DFT results

r²SCAN gives Be<sub>2</sub>GeSiAs<sub>4</sub> in Ama2 a computed band gap of 0.5 eV.

rev-vdW-DF2 gives SnGeTe<sub>3</sub> in P2<sub>1</sub>/c a volume of 33 Å³/atom.

GGA-PBEsol gives Ga<sub>2</sub>Pt<sub>4</sub>ZrMg in Amm2 (+1% biaxial strain in the (001) plane) a density of states within about 0.2 eV of the Fermi level of 0.353 states/eV per atom, an energy relative to the unstrained cell of 2.010 meV/atom and a mean in-plane stress, positive in tension of 2.002 GPa.

In the lab, unstrained BaTiO3 (P4mm) shows an electron mass of 6.5 m_e. GGA-PBEsol gives cubic perovskite barium titanate (-1.6% biaxial strain in the (001) plane) an electron effective mass of 0.56 m_e.

r²SCAN predicts that YKS<sub>2</sub> in R-3m has a hole mass (harmonic mean over directions) of 0.600 m_e, a shear modulus (Hill average) of 30.85 GPa, a Young's modulus (Hill average) of 75.98 GPa, an elastic constant C11 of 98.98 GPa and an elastic constant C12 of 26.23 GPa.

r²SCAN gives Ga4Al4P5As3 in Pmm2 (at 2 GPa) an onset of strong absorption (10 per μm) of 3.084 eV, a reflectance at 589 nm of 29.03 %, a refractive index at 589 nm of 3.335, an extinction coefficient at 589 nm of 0.050, a refractive index at 193 nm of 1.706 and an extinction coefficient at 193 nm of 2.931.

vdW-DF2 predicts that Ga<sub>2</sub>BaSe<sub>4</sub> in Cccm has a hole mass (harmonic mean over directions) of 0.698 m_e.

Measurements on unstrained SnBr2 (Pnma) find a band gap of 3.4 eV. evGW@r2SCAN gives SnBr<sub>2</sub> (tin(II) bromide) in Pnma (+3% uniaxial strain along [001]) a computed band gap of 3.8 eV.